Computed values

Compound  Symmetry  System  Functional  Result
GaIn3N2Sb2  Pm  -1.2% uniaxial strain along [001]  r²SCAN  longest Ga bond length in the first coordination shell 1.960 Å; mean lateral strain ε$_{lat}$ 0.207 %
Tl3GaAlSb5  Imm2  +0.8% biaxial strain in the (010) plane  r²SCAN  longest Ga bond length in the first coordination shell 2.722 Å; (010) out-of-plane strain -0.571 %
In$_5$GaP$_4$Sb$_2$  Cm  -0.8% (001) biaxial strain  r²SCAN  longest Ga bond length in the first coordination shell 2.628 Å; (001) out-of-plane strain 0.661 %
Ga2AlB2N5  Imm2  -  r²SCAN  longest Ga bond length in the first coordination shell 1.934 Å
AgGaSe$_2$O$_8$  C2/m  +2.4% [001] uniaxial strain  HSE  longest Ga bond length in the first coordination shell 1.994 Å; mean lateral strain ε$_{lat}$ -0.062 %
Ni3Co3Ga2  Pmmm  +1.2% biaxial strain in the (001) plane  GGA-PBEsol  longest Ga bond length in the first coordination shell 2.532 Å; (001) out-of-plane strain -1.588 %
Ta4Ga3Al  Pmm2  -  r²SCAN  longest Ga bond length in the first coordination shell 2.925 Å
AgGaTe2  Amm2  -  r²SCAN  longest Ga bond length in the first coordination shell 2.885 Å